Computed values

[ωB97M-V//ωB97X-D3(BJ)] gaseous Mn(MeCp)(CO), name: carbonyl(methylcyclopentadienyl)manganese: adiabatic ionization potential = 6.01 eV
[transition-state theory on r2SCAN+rVV10] bare Mo(110), reaction Mo(NtBu)2(NMe2)2 → Mo(NtBu)2(NMe2)* + NMe2* (Mo(NtBu)2(NMe2)2 = bis(tert-butylimido)bis(dimethylamido)molybdenum) at a full inhibitor layer of aniline (bound by aniline → C6H6N* + ½ H2; 2.6 per nm²), less one molecule per cell,, 1.54 nm² cell, gas at 10 Pa (remark: not checked against measurements; an unconfirmed saddle; with estimated vibrations): lg(A/s⁻¹) for the forward reaction of the adsorbed reactant, T = 250 °C = 8.5, log10 of the surface reaction rate constant relative to the adsorbed state, k in s⁻¹, T = 250 °C = 7.3
[r2SCAN ΔSCF on r2SCAN+rVV10 geometries] α-cristobalite SiO2(101) with 4.9 Si-CH3 per nm², Al atom (bonded to 3 Cl, and to O of the surface) of intact adsorbed AlCl3, coverage 0.61 per nm² (remark: its lab check passed, but had no case like this; its calibration, in a metal, may not carry over): binding energy E_b of the aluminum 2p3/2 level with respect to the vacuum level of the surface without adsorbates (calibrated to one measured line) = 80.23 eV
[GGA-PBEsol] ruthenium aluminide (RuAl) (Pm-3m), Cu randomly substituted for Ru, c = 2.8/100 per lattice site, or 6% relative to Ru sites only: root-mean-square displacement of atoms from their ideal lattice positions = 0.04 Å, largest principal strain against the perfect crystal at equal volume (in any cell, uncertain by up to 2 points) = 0.2 %